DFT results

(110) MgF₂ surface, reaction Mg(OiPr)2* → Mg vacancy + Mg(OiPr)2(g) at a top Mg atom (originally bonded to 5 F), 1.58 nm² cell
functional: RPBE//r2SCAN+rVV10
remark: not checked against measurements; a state may be metastable
energy required for desorption of the etch product: 2.78 eV

(101̄4) MgCl₂ surface, reaction Mg(SMe2)* + 2 Cl* → Mg vacancy + MgCl2(SMe2)(g) at a top Mg atom (originally bonded to 5 Cl), 1.56 nm² cell
functional: rev-vdW-DF2//r2SCAN+rVV10
remark: not checked against measurements
energy required for desorption of the etch product: 2.98 eV